When Tc substituting for Ti (Tc_Ti) in rutile titanium(IV) oxide (M_tot = 2 μ_B at q = -1, M_tot = 3 μ_B at q = -2) is calculated with hybrid DFT (HSE06) (remark: depends on the cell's size; from an extrapolated curve; such barriers missed their lab check, and real ones can be far lower), the classical capture barrier from the configuration-coordinate curves (electron capture at charge -1) is 0.06 eV and the Marcus capture barrier (electron capture at charge -1) is 0.06 eV.